Simulation summary

PBE run on rutile GeO2 [P42/mnm], (0 0 1) facet, 4.4 Å film finished: average nearest-neighbor distance = 1.812 angstrom, film thickness (nucleus to nucleus) = 3.277 angstrom, minimum atomic pair distance r_min = 1.791 angstrom
PBE run on rhombohedral CdMgSSe [R3m], (11-20) facet, 4.2 Å film finished: calculated minimum direct band gap = 2.594 eV
PBEsol run on rhombohedral PdAu [R-3m], (11-20) facet, 5.6 Å film finished: work function Φ = 5.24 eV
LDA run on rhombohedral ScNbCo2Sb2 [R3m], (11-20) facet, 6.3 Å film finished: surface energy σ = 2.07 J m-2